| compound | symmetry | method | result |
|---|---|---|---|
| monoclinic PBrCl3 | P2_1 | r2SCAN+D4 | net magnetic moment 0.00 μB/atom |
| cubic SnLiNa2 | Fm-3m | r2SCAN | density 2.80 g/cm³; energy above competing phases 139 meV/atom; cohesive energy 1.91 eV/atom; states at Fermi level 0.54 per eV per atom |
| orthorhombic BeLiNaO2 | Pbcm | r2SCAN+rVV10 | density 2.24 g/cm³; energy above competing phases 64 meV/atom; cohesive energy 4.66 eV/atom |
| triclinic HfCa4N4 | P-1 | PBE | formation energy -1.14 eV/atom |
| Co5Pt | R32 | r2SCAN | density 11.68 g/cm³; energy above competing phases 51 meV/atom; cohesive energy 4.91 eV/atom; states at Fermi level 0.68 per eV per atom |
| distorted infinite-layer FeCaO2 | - | r2SCAN+U | shear modulus 48 GPa; Young's modulus 126 GPa |
| hexagonal Cd2Ti2NaC | P6_3/mmc | r2SCAN | density 5.54 g/cm³; energy above competing phases 51 meV/atom; cohesive energy 3.78 eV/atom; states at Fermi level 0.59 per eV per atom |
| CrV3O6 | P1 | r2SCAN+U | density 4.98 g/cm³; energy above competing phases 5 meV/atom |